DFT results

Crystal & Symmetry & Method & Result \\
\hline
NpHgPbBr$_{6}$ & P-31c, No. 163 & r2SCAN+rVV10 & valence-band hole effective mass within the ab plane 1.7 m0; hole effective mass along the c axis 3.1 m0 \\
VCdCuO$_{4}$ & Cmcm, No. 63 & r2SCAN & hole eff. mass (b direction) 1.6 m0; hole effective mass along the c axis 1.7 m0; effective hole mass parallel to a 4.0 m0 \\
FeHfBr6 & C2/c & r2SCAN+U+rVV10 & effective hole mass parallel to a 3.7 m0; hole eff. mass (b direction) 28 m0; hole effective mass along the c axis 32 m0 \\
LaAlF6 & R-3m & r2SCAN & valence-band hole effective mass within the ab plane 1.8 m0; hole effective mass along the c axis 9.9 m0 \\
Mo$_{2}$UNa$_{2}$O$_{10}$ & P2$_{1}$2$_{1}$2$_{1}$, No. 19 & r2SCAN & effective hole mass parallel to a 2.2 m0; hole effective mass along the c axis 4.5 m0 \\
TiSn9O20 & C2/m & r2SCAN & hole effective mass at 24° from the c axis 1.5 m0; hole eff. mass (b direction) 1.5 m0; hole eff. mass (2° from [101]) 2.0 m0 \\
AgHgBF$_{6}$ & P1, No. 1 & r2SCAN+rVV10 & hole effective mass at 9° from the c axis 16 m0 \\
ilmenite-type ZnGeO$_{3}$ & R-3, No. 148 & r2SCAN & valence-band hole effective mass within the ab plane 4.6 m0; hole effective mass along the c axis 1.8 m0 \\
InK$_{2}$CsO$_{3}$ & C2/m, No. 12 & r2SCAN & hole eff. mass (10° from [10−1]) 11 m0; hole eff. mass (b direction) 12 m0; hole eff. mass (7° from [101]) 17 m0 \\
ZnAgRbSe$_{2}$ & Cmme, No. 67 & r2SCAN+rVV10 & effective hole mass parallel to a 0.36 m0; hole eff. mass (b direction) 1.1 m0; hole effective mass along the c axis 2.2 m0 \\
RbK2NaI4 & P2/m & r2SCAN+rVV10 & hole eff. mass (b direction) 2.3 m0; hole eff. mass (4° from [101]) 2.4 m0; hole eff. mass (4° from [10−1]) 2.5 m0 \\
Rh$_{2}$Li$_{2}$GeO$_{6}$ & C2/m, No. 12 & r2SCAN & hole eff. mass (b direction) 1.9 m0; effective hole mass along a direction 3° from the a axis 4.1 m0 \\
MoV$_{2}$K$_{3}$O$_{8}$ & P-3m1, No. 164 & r2SCAN+U & valence-band hole effective mass within the ab plane 1.8 m0 \\
MoBi$_{2}$O$_{6}$ & Cmce, No. 64 & r2SCAN & hole effective mass along the c axis 1.8 m0; hole eff. mass (b direction) 1.9 m0; effective hole mass parallel to a 2.7 m0 \\
Fe$_{2}$CeBa$_{3}$O$_{8}$ & P-3m1, No. 164 & r2SCAN+U & valence-band hole effective mass within the ab plane 11 m0; hole effective mass along the c axis 5.5 m0 \\
ThAlTlS$_{4}$ & P2$_{1}$/m, No. 11 & r2SCAN+rVV10 & hole eff. mass (b direction) 0.29 m0; effective hole mass along a direction 2° from the a axis 2.3 m0; m$_{h}$* (2° from c*) 11 m0 \\
CuAcCe$_{2}$N$_{4}$ & Cmcm, No. 63 & r2SCAN & hole effective mass along the c axis 1.7 m0; effective hole mass parallel to a 2.5 m0; hole eff. mass (b direction) 14 m0 \\
AgAlSe$_{2}$O$_{8}$ & P-3, No. 147 & r2SCAN & valence-band hole effective mass within the ab plane 5.1 m0; hole effective mass along the c axis 21 m0 \\
Eu$_{2}$CaB$_{10}$O$_{19}$ & C2, No. 5 & r2SCAN & m$_{h}$* (7° from c*) 3.4 m0; effective hole mass along a direction 7° from the a axis 38 m0 \\
Cu$_{2}$EuBaS$_{2}$F$_{2}$ & P4mm, No. 99 & r2SCAN & valence-band hole effective mass within the ab plane 46 m0 \\
CrSO$_{4}$F & C2/c, No. 15 & r2SCAN+U & effective hole mass along a direction 5° from the a axis 3.9 m0; hole eff. mass (b direction) 4.0 m0; m$_{h}$* (5° from c*) 20 m0 \\
CrLi$_{2}$KH$_{6}$ & Pnnm, No. 58 & r2SCAN & effective hole mass parallel to a 1.1 m0; hole eff. mass (b direction) 2.0 m0; hole effective mass along the c axis 4.9 m0 \\
Ba3NpZr2O9 & P-3m1 & r2SCAN & valence-band hole effective mass within the ab plane 13 m0; hole effective mass along the c axis 38 m0 \\
K$_{4}$N$_{2}$Br$_{3}$ & C2/c, No. 15 & r2SCAN+rVV10 & effective hole mass along a direction 7° from the a axis 42 m0 \\